compound; space group; system; functional; calculated band gap [eV]
Zr2NbAu(110) surface; P4/mmm, tetragonal; thickness t = 7.3 Å; SCAN+rVV10; 0.0
BaIrIn2; Cmcm; (110) surface, 12.3 Å film; DFT (PBEsol); 0.0
MgPt2Si2(010) surface; C2/m, monoclinic; thickness t = 13.7 Å; WC; 0.0
Lu3InS6; R-3; -; DFT (PBEsol); 1.7